Computed values

Compound & Symmetry & Case & Method & Remark & Result \\
\hline
Ir5Pt & Cmmm & - & HSEsol & - & calculated band gap 0.00 eV \\
monoclinic SnGe$_6$STe$_6$ & Cm & - & PBEsol & - & calculated widest gap near the Fermi level 0.381 eV; calculated gap between filled and empty levels 0.381 eV \\
eta-Mn$_3$N$_2$ & I4/mmm & As incorporated on the Mn sublattice (5-fold site), 1 of 24 replaced & optB88-vdW & - & density of states within about 0.4 eV of the Fermi level 0.551 states/eV per atom; spin polarisation near the Fermi level 7.01 %; net spin moment of the cell 3.049 μB; largest spin moment on one atom 3.243 μB \\
hexagonal ordered TaW$_{0.5}$Mo$_{0.5}$P$_2$ & P-6m2 & - & PBEsol & - & calculated band gap 0.00 eV \\
tetragonal ordered Sc$_{0.5}$In$_{0.25}$Al$_{0.25}$N & P4/mmm & - & EV93 & - & calculated band gap 1.08 eV \\
(110) cubic RhZnSn surface & F-43m & slab thickness = 6.4 Å & PBEsol & - & work function 4.49 eV \\
β-PbO2 & P42/mnm & (110) surface, 3.5 Å film & HSE06 & doubtful & work function 6.71 eV \\
rhombohedral CdAlBiTe & R3m & - & HSE06 & - & calculated widest gap near the Fermi level 0.573 eV; calculated gap between filled and empty levels 0.573 eV \\
RhIn2 & Fm-3m & (111) surface, 14.5 Å film & LDA+SOC & - & calculated band gap 0.00 eV \\
hexagonal NbN & P-62m & neutral N-site vacancy, nitrogen-rich, 36 atoms/cell & mBEEF & doubtful: it includes the strain energy of another functional's geometry & formation energy 3.38 eV \\
triclinic ordered GaTe$_{0.5}$S$_{2.5}$ & P1 & - & PBEsol & doubtful: two programs disagree under PBEsol & hole mass (harmonic mean over directions) 1.413 m_e; transverse speed of sound in a polycrystal 1.637 km/s; elastic Debye temperature 185.4 K \\
(11-20) rhombohedral WRuNiSi$_3$ surface & R3m & slab thickness = 3.9 Å & BEEF-vdW & doubtful: it includes the strain energy of another functional's geometry & surface energy 1.81 J/m2 \\
Ni2Si3 & P63/mmc & Co substituting for Ni, 1 in 12 & PBEsol & - & substitution energy -0.10 eV \\
orthorhombic Ti$_{12}$InSn$_3$ & Pmmm & neutral Ti-site vacancy (site 4 of 5), periodic cell with 32 atoms & WC & - & density of states within about 0.4 eV of the Fermi level 1.509 states/eV per atom \\
(10-10) hexagonal V$_2$W surface & P6$_3$/mmc & slab thickness = 4.2 Å & PBEsol & - & density of states within about 0.2 eV of the Fermi level 1.830 states/eV per atom \\
Sr$_2$RhGa$_6$ & - & (10-10) surface slab, ~10 Å thick, indexed on the ordered crystal's axes, outermost Ga replaced by Al & PBEsol & - & work function 2.79 eV \\